First-principles data

[optB88-vdW] ferrite (iron): DOS near EF (about ±0.2 eV) = 0.991 states/eV per atom, Fermi velocity averaged over the Fermi surface = 4.061 10⁵ m/s, degree of spin polarisation around EF = 43.52 %, Voigt–Reuss–Hill shear modulus = 86.69 GPa, VRH Young's modulus = 226.2 GPa, second-order elastic constant C11 = 282.8 GPa [expt.: shear modulus = 84 GPa (α, bcc), Young's modulus = 210 GPa (α, 293 K), C11 = 237 GPa (α, bcc, single crystal, 298 K)]
[GW (G₀W₀@PBE)] rhombohedral CsGeBr3 [R3m]: calculated direct gap Eg,dir = 1.049 eV